Within PBE+D3(BJ), WS2 (P63/mmc) (+3% biaxial strain in the (0001) plane) is found to have a frequency of the lowest Γ-point optical mode (negative values denote imaginary frequencies) of 27.25 cm^-1 and a direction-averaged optical dielectric constant of 12.05. In the lab, unstrained WS2 (3R, R3m) shows an electronic permittivity of 19 (in the basal plane, 298 K, derived from reflectance at 0.83 um).
Within PBEsol, monoclinic TlGeBrI2 (Cm) is found to have a frequency of the lowest Γ-point optical mode (negative values denote imaginary frequencies) of 10.66 cm^-1.
Within PW91, tetragonal ZrO2 (uniaxially strained by +2% along [001]) is found to have a frequency of the lowest Γ-point optical mode (negative values denote imaginary frequencies) of 65.20 cm^-1.
Within PET-MAD-S 1.6 (machine-learned potential), trigonal PbGe2S3 (P-3m1) is found to have a frequency of the lowest Γ-point optical mode (negative values denote imaginary frequencies) of -106.5 cm^-1.
cubic RbHgCl3 (Pm-3m) was studied in PBE, where its frequency of the lowest Γ-point optical mode (negative values denote imaginary frequencies) equals 22.72 cm^-1.
Within PET-MAD-S 1.6 (machine-learned potential), rhombohedral CdZnO2 (R3m) (under biaxial strain of -1.5% in the (10-10) plane) is found to have a frequency of the lowest Γ-point optical mode (negative values denote imaginary frequencies) of 57.74 cm^-1.
Within MACE-MPA-0 (machine-learned potential), rhombohedral InGa3Sb4 (R3m) is found to have a frequency of the lowest Γ-point optical mode (negative values denote imaginary frequencies) of 33.92 cm^-1.
tetragonal Sn2GeSiO8 (I-4) was studied in PBEsol, where its frequency of the lowest Γ-point optical mode (negative values denote imaginary frequencies) equals 97.71 cm^-1, its direction-averaged optical dielectric constant equals 4.791 and its long-wavelength index of refraction (isotropic average) equals 2.189.
Within PET-OMAD-S (machine-learned potential), CsCl-type LaZn (-3% biaxial (111) strain at constant perpendicular cell length) is found to have a frequency of the lowest Γ-point optical mode (negative values denote imaginary frequencies) of 124.0 cm^-1.
Within SevenNet-l3i5 (machine-learned potential), monoclinic Ir2PtCoSi4 (Pm) is found to have a frequency of the lowest Γ-point optical mode (negative values denote imaginary frequencies) of 50.68 cm^-1.
A nanosheet of In2TeSe was studied in PBE, where its frequency of the lowest Γ-point optical mode (negative values denote imaginary frequencies) equals 33.33 cm^-1.
Within PBEsol, spinel Zr3N4 is found to have a frequency of the lowest Γ-point optical mode (negative values denote imaginary frequencies) of 79.60 cm^-1 and a birefringence n_∥ − n_⊥ relative to the optic axis of 0.000.